compound  space group  system  measured  method  remark  result
CrPt4Cu3  C2/m  Pd substituting for Cu (next to 4 Cr and 8 Pt), 1 in 12  -  DFT-PBEsol  -  cell parameter a 5.459 Å; lattice parameter b 5.459 Å; c-axis lattice parameter 7.726 Å; mean dopant-site bond length (CN = 12) 2.692 Å; change in cell volume per atom 0.675 %
RuB  -  (10-10) film, about 12 Å thick, with C for the outermost B  -  DFT-PBEsol  -  average nearest-neighbor distance ⟨dNN⟩ 2.125 Å; geometric thickness (center to center of the outermost atoms) 10.92 Å; minimum distance d_min from a substitution site to any atom in the rest of the slab 2.039 Å
Ta2BP  P63/mmc  -  -  MGGAC  -  mean density of states in a window of roughly ±0.2 eV centred on EF 0.195 states/eV per atom
CdCu2O4  I41/a  In on the Cd site, 1 in 4  -  DFT-r2SCAN  -  cell parameter a 5.601 Å; c-axis lattice parameter 9.405 Å; mean dopant-site bond length (CN = 8) 2.316 Å; change in cell volume per atom -1.134 %
laitakarite (Bi4Se3)  R-3m  Cd on the Bi site (3-fold site), 1 in 16  -  r2SCAN+rVV10+SOC  doubtful: it includes the strain energy of another functional's geometry  substitution energy E_sub 0.8 eV
Nb5Ge3  Fmmm  Be on the Ge site (10-fold site), 1 in 12  -  PET-OMAD-S (machine-learned potential)  -  substitution energy E_sub 1.6 eV
OsCeSi3  I4mm  neutral vacancy on the Si sublattice (5-fold site), 25-atom cell, from the pure elements  -  MACE-MPA-0 (machine-learned potential)  -  defect formation enthalpy ΔHf 2.3 eV
AlSc3O6  Cmc21  Cl on the O site (site 2 of 4), 1 in 24  -  DFT-PBEsol  -  substitution energy E_sub 5.3 eV
VHfO4  P2/c  (0 1 0) slab, 15.3 Å film  -  MACE-MPA-0 (machine-learned potential)  -  γ_surf 0.5 J m⁻²
ordered AlP0.2Sb0.8  Cm  S on the P site, 1 in 5  -  DFT-PBEsol  -  substitution energy E_sub 0.1 eV
Ta2NbZrSiGe  Imm2  -  -  DFT-r2SCAN  -  mean interatomic distance between silicon and its 9 nearest neighbouring atoms 2.745 Å
ordered Sn0.5Ge0.5O2  I41md  (1 1 0) slab, 9.2 Å film  -  optB88-vdW  -  γ_surf 1.1 J m⁻²
Rh3CoAs4S4  R3  -  -  HLE17  -  conduction-band effective mass 0.52 m₀
ordered RbInSe1.5S0.5  Pm  -  -  DFT-HSE06  -  conduction-band effective mass 0.17 m₀
Sc2In2S  R-3m  (11-20) surface, 5.2 Å film  -  DFT-HSE06  doubtful: it includes the strain energy of another functional's geometry  γ_surf 0.9 J m⁻²
Mn2PuSi2  I4/mmm  (1 0 0) slab, 3.8 Å film  -  PBEsol+SOC  doubtful  computed energy band gap 0.0 eV
BiFePb2O6  C2/m  (0 1 0) slab, 8.5 Å film  -  DFT-HSE06  not the ground state  E_vac − E_VBM 6.4 eV
Mo3Te4  R-3  B substituting for Te (3-fold site), 1 in 16  -  DFT-r2SCAN  -  cell parameter a 10.32 Å; c-axis lattice parameter 12.03 Å; mean dopant-site bond length (CN = 3) 2.058 Å; change in cell volume per atom -0.352 %
2H-MoSe2  -  Ni on the Mo site, 1 in 8  -  DFT-PBEsol  doubtful: it includes the strain energy of another functional's geometry  substitution energy E_sub 3.3 eV
orthorhombic SnSrO3  Pnma  (0 0 1) slab, 11.4 Å film  bulk SnSrO3 (perovskite, Pnma): optical gap = 4.06 eV  HSE12s  -  computed energy band gap 3.2 eV
V6Pd3Ni2Ag  C2/m  -  -  DFT-PBEsol  -  computed energy band gap 0.0 eV
MnCsBr3  P63/mmc  (10-10) slab, 19.6 Å film  -  DFT-HSE06  not the ground state  highest spin moment of any atom 4.656 Bohr magnetons
Pd3ZnIr4La4  P2/m  -  -  PET-OMAD-S (machine-learned potential)  -  shear modulus (VRH average) 39.50 GPa; Hill-averaged Young's modulus 108.1 GPa; highest zone-center phonon frequency of the computed cell 236.0 cm-1; ΔH_mix relative to LaIrPd (Imma) and LaIrZn (Imma) -32.78 meV atom⁻¹; ν (Hill average) 0.368; longitudinal wave velocity of the polycrystalline aggregate 3.885 km s⁻¹
Ca2MgRh3  -  (10-10) film, about 10 Å thick (on the ordered crystal's own axes), with Ba for the outermost Ca  -  HISS  -  computed energy band gap 0.0 eV